GGA-PBEsol predicts that a neutral native Ba interstitial in BaScP₂O₈ in P-3m1, trigonal (periodic cell with 36 atoms) has an electronic DOS in a window of about ±0.4 eV centered on the Fermi energy of 0.497 states/eV per atom.
r2SCAN+D3(BJ) predicts that a neutral O interstitial defect in PtNb₂Se₆ in C2/m, monoclinic (periodic cell with 27 atoms) has an electronic DOS in a window of about ±0.4 eV centered on the Fermi energy of 0.201 states/eV per atom.
r2SCAN meta-GGA predicts that the neutral Sb vacancy (5-fold site) in BaAgCuSb₂ in P4/nmm, tetragonal (periodic cell with 30 atoms) has an electronic DOS in a window of about ±0.4 eV centered on the Fermi energy of 0.341 states/eV per atom.
HISS gives the neutral Au vacancy (next to 2 Ag and 6 In) in Au₂AgIn₂ in Pmmn, orthorhombic (periodic cell with 30 atoms) an electronic DOS in a window of about ±0.4 eV centered on the Fermi energy of 0.292 states/eV per atom.
r2SCAN+rVV10 predicts that a neutral Pt vacancy (site 1 of 5) in FePt12In3 in P4/mmm (32-atom cell) has an electronic DOS in a window of about ±0.4 eV centered on the Fermi energy of 0.628 states/eV per atom, an electron spin polarization in an energy window around EF of 6.05 %, a total spin magnetic moment of the cell of 8.755 μB and a largest on-site spin moment of 3.569 μB.
r2SCAN meta-GGA gives a neutral Ag-on-Sc antisite defect in ScAg₂Zn in P4mm, tetragonal (periodic cell with 32 atoms) an electronic DOS in a window of about ±0.4 eV centered on the Fermi energy of 0.515 states/eV per atom.
GGA-PBEsol predicts that YNi₃Zn₂ in Cmmm, orthorhombic has an electronic DOS in a window of about ±0.4 eV centered on the Fermi energy of 0.615 states/eV per atom.
optPBE-vdW predicts that Hf₂TiTaN in P4/mmm, tetragonal has an electronic DOS in a window of about ±0.4 eV centered on the Fermi energy of 0.754 states/eV per atom.
vdW-DF-cx gives the neutral S vacancy (site 2 of 2) in NiAgS₄ in P2/c, monoclinic (periodic cell with 24 atoms) an electronic DOS in a window of about ±0.4 eV centered on the Fermi energy of 0.488 states/eV per atom.
MS2 predicts that Ti₂Sn in P6₃/mmc, hexagonal has an electronic DOS in a window of about ±0.4 eV centered on the Fermi energy of 0.846 states/eV per atom.
r2SCAN meta-GGA predicts that As substituting for Sb in ScPd6Sb in P4/mmm (1 in 4) has an electronic DOS in a window of about ±0.4 eV centered on the Fermi energy of 0.437 states/eV per atom.
HSE06 hybrid DFT predicts that Ti substituting for Mo (next to 5 Ge and 4 Si) in TaMo3Si2Ge6 in Pm (1 in 6) has an electronic DOS in a window of about ±0.4 eV centered on the Fermi energy of 0.267 states/eV per atom.
MS-B86bl gives a neutral Ag-on-Sc antisite defect (8-fold site) in Sc₄PdAg₃ in P4/mmm, tetragonal (periodic cell with 32 atoms) an electronic DOS in a window of about ±0.4 eV centered on the Fermi energy of 0.748 states/eV per atom.
mBEEF gives an Au-on-Pd substitution in YPt₅Pd₂ in Pbam, orthorhombic (on 1 of 8 sublattice sites) an electronic DOS in a window of about ±0.4 eV centered on the Fermi energy of 0.966 states/eV per atom.
HSE06 hybrid DFT gives Nb₆AgHg₃ in Amm2, orthorhombic an electronic DOS in a window of about ±0.4 eV centered on the Fermi energy of 0.417 states/eV per atom and a Nb₃Ag₂–Nb₃Hg₂ mixing energy (I4/mmm endmembers as reference) of -18.51 meV per atom.
TASK predicts that Ta₄SnC₂As in P-6m2, hexagonal has an electronic DOS in a window of about ±0.4 eV centered on the Fermi energy of 0.352 states/eV per atom.
r2SCAN meta-GGA predicts that an As-on-Ni substitution in B2 NiMn (on 1 of 16 sublattice sites) has an electronic DOS in a window of about ±0.4 eV centered on the Fermi energy of 0.493 states/eV per atom, an electron spin polarization in an energy window around EF of -37.56 %, a total spin magnetic moment of the cell of 75.12 μB and a largest on-site spin moment of 3.861 μB.
GGA-PBEsol gives the neutral Pd vacancy in Ti₅Ru₄Pd in P4/mmm, tetragonal (periodic cell with 40 atoms) an electronic DOS in a window of about ±0.4 eV centered on the Fermi energy of 0.558 states/eV per atom.
rSCAN gives Pt₂Al₃ in C2/m, monoclinic an electronic DOS in a window of about ±0.4 eV centered on the Fermi energy of 0.177 states/eV per atom.
r2SCAN meta-GGA gives CaV₂Ga₄ in I4/mmm, tetragonal an electronic DOS in a window of about ±0.4 eV centered on the Fermi energy of 0.610 states/eV per atom.
GGA-PBEsol gives Al4GaB7P12 in P3m1 (middle pair) an electronic DOS in a window of about ±0.4 eV centered on the Fermi energy of 0.054 states/eV per atom.
DFT-LDA predicts that a S-on-Se substitution in AgCu₂MnSe₄ in I-42m, tetragonal (dopant: S, 6.25%) has an electronic DOS in a window of about ±0.4 eV centered on the Fermi energy of 0.526 states/eV per atom, an electron spin polarization in an energy window around EF of 47.36 %, a total spin magnetic moment of the cell of 8.197 μB and a largest on-site spin moment of 3.046 μB.
vdW-DF3-opt1 predicts that a Rh-on-Zr substitution in B1 zirconium monocarbide (on 1 of 16 sublattice sites) has an electronic DOS in a window of about ±0.4 eV centered on the Fermi energy of 0.265 states/eV per atom.
HSE06 hybrid DFT predicts that a B-on-C substitution in Zr₄C₂O in P-1, triclinic (on 1 of 10 sublattice sites) has an electronic DOS in a window of about ±0.4 eV centered on the Fermi energy of 0.236 states/eV per atom.